DFT results

rutile germanium(IV) oxide, Pd_Ge, charge -1, spin 1/2, about C2h symmetry, nucleus: Ge with 6 O at 1.87 to 1.92 Å, 3.42 Å from the atom with the most spin, mean of 2 alike by PBEsol on HSE06 geometries → quadrupole coupling eQVzz/h of ⁷³Ge 12.2 MHz, net spin on the atom (in its Voronoi cell) 0.001 electrons